Calculations on Ba₂BiV₃O₁₁ [P2₁/c] with r2SCAN yield a NN V–O separation of 1.66 Å, a NN Bi–O separation of 2.20 Å and a NN Ba–O separation of 2.68 Å.
With r2SCAN, we obtain for NbRu₂Zn [P4/mmm] a NN Ru–Zn separation of 2.64 Å and a NN Nb–Ru separation of 2.69 Å.
With r2SCAN, we obtain for MoZn₅ [Cmmm] a dNN(Zn–Zn) of 2.60 Å and a NN Mo–Zn separation of 2.71 Å.
With r²SCAN+rVV10, we obtain for Ra₂Zn₂Sb₂O [P6₃/mmc] a NN Zn–O separation of 2.04 Å, a NN Ra–O separation of 2.69 Å, a NN Zn–Sb separation of 2.79 Å and a NN Ra–Sb separation of 3.58 Å.
Calculations on CsSnIBr₂ perovskite [P4/mmm] with r²SCAN+rVV10 yield a NN Sn–Br separation of 2.89 Å, a NN Sn–I separation of 3.09 Å and a NN Cs–I separation of 4.09 Å.
Calculations on KNa4CuO2Se [P4/mmm] with r2SCAN yield a NN Cu–O separation of 1.78 Å, a NN Na–O separation of 2.34 Å, a NN K–O separation of 2.58 Å and a NN Na–Se separation of 3.20 Å.
Calculations on K2SrSn4 [C2/c] with r2SCAN yield a dNN(Sn–Sn) of 2.91 Å, a NN K–Sn separation of 3.45 Å and a NN Sr–Sn separation of 3.62 Å.
Calculations on SrHfRh [P4/nmm] with r2SCAN yield a NN Hf–Rh separation of 2.65 Å and a NN Sr–Rh separation of 3.49 Å.
Calculations on TlPu(CO₃)₂ [C2/c] with r2SCAN yield a NN C–O separation of 1.27 Å, a NN Pu–O separation of 2.37 Å and a NN Tl–O separation of 2.90 Å.
Calculations on LaPdAs₂ [Cmcm] with r2SCAN yield a NN Pd–As separation of 2.50 Å and a NN La–As separation of 3.16 Å.
Calculations on Ti₆CoSe₂ [P6̄2m] with r2SCAN yield a NN Ti–Co separation of 2.39 Å and a NN Ti–Se separation of 2.66 Å.
Calculations on K₄TlF₅ [I4/m] with r2SCAN yield a NN K–F separation of 2.63 Å and a NN Tl–F separation of 2.69 Å.
Calculations on Mg₃Cu₇Si₄ [C2/m] with r2SCAN yield a NN Cu–Si separation of 2.30 Å and a NN Mg–Si separation of 2.70 Å.
With r2SCAN, we obtain for PdPtAl [P6₃/mmc] a NN Pd–Al separation of 2.47 Å and a dNN(Pt–Pt) of 2.75 Å.
Calculations on Ca₂GaVO₆ [P2₁/c] with r2SCAN yield a NN V–O separation of 1.87 Å, a NN Ga–O separation of 1.96 Å and a NN Ca–O separation of 2.33 Å.
Calculations on SrLaAgS₃ [P2₁/m] with r²SCAN+rVV10 yield a NN Ag–S separation of 2.52 Å, a NN La–S separation of 2.88 Å and a NN Sr–S separation of 3.04 Å.